Computed values

With one-shot HSE06 on r2SCAN+rVV10 orbitals and geometries, we obtain for an unsupported 4-cation-layer slab model of the rutile (P42/mnm) TiO2 (110) surface (bare slab subjected to a biaxial strain of +2%) (remark: not checked against measurements; one-shot gaps come out too wide in this compound; the k-mesh can miss a band edge) an Eea relative to the bulk conduction-band edge (mean of both sides) of 4.17 eV.

Calculations on a Ga atom (bonded to 4 O at 1.84 to 1.86 Å) in amorphous InGaZnO4 (cooled at 3 K/ps) (defect-free, quenched sample 1) with r2SCAN with semicore states (remark: such values missed their lab check; a learned potential made the glass) yield a ⁷¹Ga quadrupolar coupling constant C_Q of 19.6 MHz.